[hybrid DFT (HSE06)] cubic Y2O3, Ni on the Y site, charge -2, spin 1/2, on the Y site with 6 O at a mean 2.28 Å, about C1 symmetry, nucleus: Ni with 3 O at 2.01 to 2.06 Å, part of the defect and with the most spin (remark: transition-metal guests' couplings missed their lab check; much of the isotropic part may be the PAW potential's error; the orbital term is left out, and may be large): nickel-61 hyperfine coupling tensor eigenvalue closest to zero = 51.4 MHz, intermediate-magnitude principal value of the ⁶¹Ni hyperfine tensor = 101 MHz, principal component of A(⁶¹Ni) with the largest absolute value = 297 MHz, ⁶¹Ni core-polarisation contact hyperfine term = 101 MHz